We ran HSE06 on LiRbI2O6 (Pm, monoclinic) and found that its frequency of the lowest Γ-point optical mode (negative values denote imaginary frequencies) is 40.70 cm⁻¹.
We ran SevenNet-0 (machine-learned potential) on Cs3KH4O4 (P1) and found that its vt (polycrystal) is 1.606 km s⁻¹ and its ΘD (elastic) is 202.6 K.
When Ge3SSeTe4 (P3m1, trigonal) (same cell size and shape as Hf3SSeTe4) is calculated with HSE06, the calculated bandgap is 0.00 eV.
We ran SOGGA11 on GaIn4BP6 (C222, orthorhombic) (remark: doubtful: it includes the strain energy of another functional's geometry) and found that its formation energy per atom is -0.12 eV atom⁻¹.
We ran SevenNet-0 (machine-learned potential) on Ir2LaB2N (I4/mmm, tetragonal) (+0.8% uniaxial deformation along [001]) and found that its atomic volume is 13.2 Å3/atom.
When Ag2ZnZrTe4 (I-4) is calculated with r2SCAN (remark: without LO-TO splitting), the ω_max(Γ) is 219 cm⁻¹.
When SnTiBa2O6 (Fm-3m, cubic) is calculated with HSE06, the highest zone-center phonon frequency of the computed cell is 774.5 cm⁻¹.
When TaHf2C3 (I4/mmm, tetragonal) is calculated with BEEF-vdW, the density of states within about 0.2 eV of the Fermi energy is 0.214 states/eV per atom.
We ran MACE-MPA-0 (machine-learned potential) on TiMoZn4 (P4/mmm) (remark: doubtful: it relaxed to a cell whose proportions differ from the given one's by over 8%) and found that its frequency of the lowest Γ-point optical mode (negative values denote imaginary frequencies) is 86.62 cm⁻¹.
We ran r2SCAN on TlMgAlCl6 (P312) (remark: without LO-TO splitting) and found that its ω_max(Γ) is 376 cm⁻¹.
When Ga3ZnPt2Mg3 (P-62m, hexagonal) is calculated with PET-MAD-S 1.6 (machine-learned potential), the bulk elastic modulus is 89 GPa.
When Ga4PAs2Sb (Pmm2, orthorhombic) is calculated with r2SCAN, the atomic volume is 23.5 Å3/atom.
We ran HISS on SnPd5As (P4/mmm, tetragonal) and found that its calculated bandgap is 0.00 eV.
When Zn6CdS7 (R3m, rhombohedral) is calculated with r2SCAN, the formation energy per atom is -0.96 eV atom⁻¹.
We ran HSE06 on PtNb2Zr (P42/mmc, tetragonal) (remark: doubtful: it includes the strain energy of another functional's geometry) and found that its formation energy per atom is -0.54 eV atom⁻¹.
When Au2K2Se3S (Amm2, orthorhombic) (same cell size and shape as Rb2Au2Se3S) is calculated with PBEsol, the frequency of the lowest Γ-point optical mode (negative values denote imaginary frequencies) is 13.77 cm⁻¹.